G0W0 with spin-orbit coupling run on ZrHf2InRb3CsSbO12 in P3m1, No. 156 finished: calculated band gap = 5.3 eV
DFT (r2SCAN) run on ZnMoN2 (zinc molybdenum nitride) in R3m, No. 160, (01-18) surface plane (remark: may be polar) finished: surface energy = 2.1 J/m2
hybrid DFT (HSE06) run on YAl3C3 (yttrium aluminum carbide) in R3m, No. 160 finished: calculated least direct gap = 1.62 eV, calculated band gap with spin-orbit coupling = 0.76 eV
derived from HSE06, and from the study of doping limits (r2SCAN+rVV10, against HSE06's band edges) run on ZnGa2TeSe3 in P1 finished: span between the two doping limits = 0.99 eV
DFT (r2SCAN) run on Ga10As13I3 in Pm-3, No. 200 finished: shear modulus = 37 GPa, Young's modulus = 92 GPa
hybrid DFT (HSE06) run on Li4Mg9Ta2O16 (lithium magnesium tantalum oxide) in R-3m, No. 166 finished: calculated band gap = 5.7 eV
r2SCAN+rVV10 run on CuNbSe2 (copper niobium selenide) in Pbca, No. 61 finished: density = 7.05 g/cm³, energy above competing phases = 44 meV/atom, cohesive energy = 4.78 eV/atom
r2SCAN+rVV10 run on B2TeF6 in C2, No. 5 finished: formation energy = -2.7 eV/atom
DFT (r2SCAN) run on intermetallic NbCoAl in P4_122, No. 91 finished: volume = 14 Å³/atom
DFT (r2SCAN) run on Mg8PbSi7F48 (10-11) surface in R-3, No. 148 (remark: perhaps lowered by a distortion) finished: surface energy = 1.1 J/m2
DFT (r2SCAN) run on Y2AgSi3 (yttrium silver silicide) in P6/mmm, No. 191, neutral Y vacancy, Y-rich finished: formation energy = 3.5 eV
derived from HSE06, and from the study of doping limits (r2SCAN+rVV10, against HSE06's band edges) run on Mg11ZnSe12 (magnesium zinc selenide) in P3m1, No. 156 finished: span between the two doping limits = 1.46 eV
DFT (r2SCAN) run on Ac6RbP5Te2 in R-3m, No. 166 finished: calculated band gap = 0.6 eV
hybrid DFT (HSE06) run on BiHf2Ti9O24 in P2 finished: calculated band gap = 2.1 eV
DFT (r2SCAN) run on CsNaMoO4 in F-43m finished: electronic permittivity by r2SCAN = 2.17
DFT (r2SCAN) run on Y4Hg3F18 in I-43m finished: formation energy = -3.4 eV/atom